First-principles data

We ran r²SCAN+U on monoclinic Sr3CoNbO7 (Cm) and found that its electron DOS effective mass is 1.2 m_0, its conduction band effective density of states N_c at 300 K is 3.2e+19 cm⁻³, its energy offset of the next same-spin conduction band is 0.92 eV, its hole effective mass m_h* is 1.0 m_0, its hole density-of-states effective mass is 3.0 m_0 and its effective valence band density of states (300 K) is 1.3e+20 cm⁻³.
We ran r2SCAN on tetragonal thulium vanadate (TmVO4) (I41/a) and found that its electron DOS effective mass is 3.0 m_0, its conduction band effective density of states N_c at 300 K is 1.3e+20 cm⁻³, its spacing of the two lowest CBs is 0.06 eV, its hole effective mass m_h* is 2.9 m_0, its hole density-of-states effective mass is 5.9 m_0 and its effective valence band density of states (300 K) is 3.6e+20 cm⁻³.
We ran r²SCAN+rVV10 on triclinic Cs2PS5 (P-1) and found that its electron DOS effective mass is 5.5 m_0, its conduction band effective density of states N_c at 300 K is 3.2e+20 cm⁻³, its spacing of the two lowest CBs is 0.48 eV, its hole effective mass m_h* is 3.7 m_0, its hole density-of-states effective mass is 4.8 m_0 and its effective valence band density of states (300 K) is 2.6e+20 cm⁻³.
When CaMgF4 (Cmc21) is calculated with r2SCAN, the electron DOS effective mass is 0.65 m_0, the conduction band effective density of states N_c at 300 K is 1.3e+19 cm⁻³, the spacing of the two lowest CBs is 1.61 eV, the hole effective mass m_h* is 9.5 m_0, the hole density-of-states effective mass is 16 m_0 and the effective valence band density of states (300 K) is 1.6e+21 cm⁻³.